Simulation summary

* silicon (100) (clean p(2×2) buckled-dimer starting surface, added fluorine coverage 13.5 nm⁻²), one impact of a neutral 15 eV Ar atom, incident along the normal, aimed at a point 0.1 Å from the highest Si atom, on a line that passes 1.30 Å from F 0.8 Å above the top and 1.50 Å from F 0.6 Å above the top, slab at 0 K, at the moment of the greatest force on the projectile: r2SCAN molecular dynamics (remark: the total energy wasn't well conserved; one trajectory, not a mean) kinetic energy of the projectile 2.96 eV
* bare Cu(100) surface, one impact of a neutral 50 eV Ar atom, incident along the normal, on a line that passes 0.95 Å from Cu at the top and 1.75 Å from Cu at the top, slab at 0 K, depths below the host's highest atom, negative above it: r2SCAN molecular dynamics (remark: one trajectory, not a mean) kinetic energy of the projectile (at 0.8 fs) 50.03 eV, kinetic energy of the projectile (at 5 fs) 50.00 eV, kinetic energy of the projectile (at 9.2 fs) 49.78 eV, kinetic energy of the projectile (at 13.4 fs) 48.74 eV, kinetic energy of the projectile (at 17.7 fs) 42.43 eV, kinetic energy of the projectile (at 21.7 fs) 25.67 eV
* rearranged form of amorphous Si3N4 with NH2 and NH, one impact of a neutral 25 eV Cl atom, incident along the normal, on a line that passes 1.12 Å from N 4.2 Å below the top and 0.41 Å from Si 5.2 Å below the top, slab at 0 K, depths below the host's highest atom, negative above it: r2SCAN molecular dynamics (remark: one trajectory, not a mean; a learned potential made the glass) kinetic energy of the projectile (at 33 fs) 22.74 eV, kinetic energy of the projectile (at 39 fs) 16.65 eV, kinetic energy of the projectile (at 45.4 fs) 8.11 eV, kinetic energy of the projectile (at 83.6 fs) 0.86 eV, kinetic energy of the projectile (at 241.1 fs) 0.20 eV, kinetic energy of the projectile (at 362.5 fs) 0.07 eV